First-principles data

MoCr<sub>4</sub>Pt (F-43m), Fe<sub>Cr</sub>, sublattice concentration 1/16
functional: r²SCAN
DOS near E<sub>F</sub> (about ±0.4 eV): 0.879 states/eV per atom

Ti<sub>3</sub>Ag (P4/nmm)
functional: PBEsol
DOS near E<sub>F</sub> (about ±0.4 eV): 1.148 states/eV per atom

IrO<sub>2</sub> (P4<sub>2</sub>/mnm), Ru<sub>Ir</sub>, sublattice concentration 1/8
functional: optB88-vdW
DOS near E<sub>F</sub> (about ±0.4 eV): 0.481 states/eV per atom

La<sub>2</sub>Cu<sub>2</sub>O<sub>5</sub> (C2/m)
functional: r²SCAN
DOS near E<sub>F</sub> (about ±0.4 eV): 0.223 states/eV per atom

V<sub>6</sub>CrOs<sub>3</sub>Ru<sub>2</sub> (Immm)
functional: r²SCAN
DOS near E<sub>F</sub> (about ±0.4 eV): 1.056 states/eV per atom
G<sub>VRH</sub>: 127.8 GPa
Hill Young's modulus E<sub>H</sub>: 333.9 GPa
enthalpy of mixing ΔH<sub>mix</sub> from the Immm end members V<sub>6</sub>CrRu<sub>5</sub> and V<sub>6</sub>CrOs<sub>5</sub>: -12.44 meV/atom
Voigt-Reuss-Hill Poisson ratio ν<sub>VRH</sub>: 0.307
isotropic aggregate V<sub>P</sub>: 6.226 km/s

Hf<sub>6</sub>CN<sub>5</sub> (P2/m), C<sub>N</sub><sup>×</sup> (site 3 of 3), 24 atoms/cell
functional: PBEsol
DOS near E<sub>F</sub> (about ±0.4 eV): 0.228 states/eV per atom

Mg<sub>4</sub>AuSn (R-3m)
functional: LDA
DOS near E<sub>F</sub> (about ±0.4 eV): 0.375 states/eV per atom

Nb<sub>3</sub>In (Pm-3n), W<sub>Nb</sub>, sublattice concentration 1/24
functional: HSE06
DOS near E<sub>F</sub> (about ±0.4 eV): 1.040 states/eV per atom

Hf<sub>2</sub>AlN MAX phase, Al<sub>Hf</sub><sup>×</sup>, 32 atoms/cell
functional: r²SCAN
DOS near E<sub>F</sub> (about ±0.4 eV): 0.319 states/eV per atom

Sn<sub>4</sub>SbP<sub>2</sub> (R-3m), In<sub>Sn</sub> (6-fold site), sublattice concentration 1/16
functional: HSE06
remark: doubtful
DOS near E<sub>F</sub> (about ±0.4 eV): 0.311 states/eV per atom

Ti<sub>6</sub>VMoC<sub>4</sub> (R3m)
functional: MGGAC
DOS near E<sub>F</sub> (about ±0.4 eV): 0.661 states/eV per atom

Sc<sub>2</sub>CoSiGe (C2/m), Hf<sub>Sc</sub> (6-fold site), sublattice concentration 1/12
functional: PBEsol
DOS near E<sub>F</sub> (about ±0.4 eV): 0.647 states/eV per atom

ZrTi6Sn4 (C2/m), Sb substituting for Sn (12-fold site), 1 in 12
functional: vdW-DF2
DOS near E<sub>F</sub> (about ±0.4 eV): 1.051 states/eV per atom

Sr<sub>2</sub>Ti<sub>2</sub>O<sub>5</sub> (P4/mmm), V<sub>Sr</sub><sup>×</sup> (8-fold site), 36 atoms/cell
functional: HSE06
DOS near E<sub>F</sub> (about ±0.4 eV): 0.227 states/eV per atom

La<sub>2</sub>Rh<sub>4</sub>AgAs<sub>3</sub> (P-4m2), Ag<sub>La</sub><sup>×</sup>, 30 atoms/cell
functional: r²SCAN
DOS near E<sub>F</sub> (about ±0.4 eV): 0.511 states/eV per atom

Cu<sub>3</sub>Sn (P6<sub>3</sub>/mmc), Pd<sub>Cu</sub>, sublattice concentration 1/18
functional: PBEsol
DOS near E<sub>F</sub> (about ±0.4 eV): 0.284 states/eV per atom

Ba<sub>3</sub>Mg<sub>2</sub>Al<sub>7</sub> (C2/m), H<sub>i</sub><sup>×</sup>, 36 atoms/cell
functional: PBEsol
DOS near E<sub>F</sub> (about ±0.4 eV): 0.436 states/eV per atom

YHf<sub>3</sub>N<sub>4</sub> (P6<sub>3</sub>/mmc)
functional: r²SCAN-L
DOS near E<sub>F</sub> (about ±0.4 eV): 0.287 states/eV per atom

Sc8Pt6SnGe (Fmm2)
functional: LDA
DOS near E<sub>F</sub> (about ±0.4 eV): 0.692 states/eV per atom

Ba<sub>2</sub>Ni<sub>2</sub>As<sub>2</sub>N (P-1)
functional: PBEsol
DOS near E<sub>F</sub> (about ±0.4 eV): 0.605 states/eV per atom

GdScCu<sub>8</sub>Ga<sub>2</sub> (P-4m2)
functional: PBEsol
DOS near E<sub>F</sub> (about ±0.4 eV): 0.241 states/eV per atom
spin polarization around the Fermi energy: -2.26 %
largest on-site spin moment: 6.787 μB

NaInGe (F-43m), Ge<sub>i</sub><sup>×</sup>, 24 atoms/cell
functional: LDA
DOS near E<sub>F</sub> (about ±0.4 eV): 0.221 states/eV per atom

LaScAl<sub>2</sub> (P4/mmm), Zn<sub>Al</sub>, x_Zn = 25%
functional: MS-PBEl
DOS near E<sub>F</sub> (about ±0.4 eV): 0.595 states/eV per atom

MgZr<sub>3</sub>N (Cmcm)
functional: OFR2
DOS near E<sub>F</sub> (about ±0.4 eV): 0.655 states/eV per atom

V4Co2Ni3 (Fmm2)
functional: N12
DOS near E<sub>F</sub> (about ±0.4 eV): 1.299 states/eV per atom

HfZrNbVN<sub>4</sub> (P1)
functional: SOGGA
DOS near E<sub>F</sub> (about ±0.4 eV): 0.312 states/eV per atom
enthalpy of mixing ΔH<sub>mix</sub> from the Cm end members Hf<sub>2</sub>NbVN<sub>4</sub> and Zr<sub>2</sub>NbVN<sub>4</sub>: 0.631 meV/atom

Nb<sub>4</sub>Pt<sub>4</sub>S<sub>15</sub>Br (P3m1)
functional: rVV10
DOS near E<sub>F</sub> (about ±0.4 eV): 0.349 states/eV per atom

TaSi<sub>7</sub>C<sub>8</sub> (Cm)
functional: vdW-DF-cx
DOS near E<sub>F</sub> (about ±0.4 eV): 0.165 states/eV per atom

Sc<sub>3</sub>SiS<sub>2</sub> (C2/m)
functional: PBEsol
DOS near E<sub>F</sub> (about ±0.4 eV): 0.326 states/eV per atom

Y<sub>2</sub>CuSe (R-3m), Cu<sub>Y</sub><sup>×</sup>, 28 atoms/cell
functional: MS1
DOS near E<sub>F</sub> (about ±0.4 eV): 0.677 states/eV per atom

Zr<sub>4</sub>IrGa (P4/mcc), Zr<sub>Ir</sub><sup>×</sup>, 24 atoms/cell
functional: AM05
DOS near E<sub>F</sub> (about ±0.4 eV): 1.165 states/eV per atom

Ti<sub>6</sub>CN<sub>2</sub> (P4<sub>2</sub>/mnm), O<sub>N</sub>, sublattice concentration 1/8
functional: PBEsol
DOS near E<sub>F</sub> (about ±0.4 eV): 0.538 states/eV per atom